Crystal  Method  Remark  Thermochemical threshold energy at 0 K [eV]
reaction GaHCl$_{2}$(g) + e⁻ → GaCl$_{2}$⁻(g) + H(g)  PBE0-D3(BJ)//ωB97X-D3(BJ)  not checked against measurements  0.16
formation of the Ta(NH$_{2}$)$_{4}$⁺/NH$_{2}$⁻ ion pair in electron collisions with free Ta(NH$_{2}$)$_{5}$ molecules  PBE0-D3(BJ)//ωB97X-D3(BJ)  not checked against measurements  7.86